Within PBEsol, Mn substituting for Ti in Ta2TiC3 [I4/mmm] (1 in 5) is found to have a lattice constant a of 3.107 Å, a lattice constant c of 13.16 Å, a mean distance from the doped site to its 6 nearest neighbours of 2.159 Å and a change in volume per atom of -0.661 %.
Within PBEsol, SbTe₂ [P3̄m1, trigonal] is found to have a density of states within about 0.4 eV of the Fermi level of 0.552 states/eV per atom.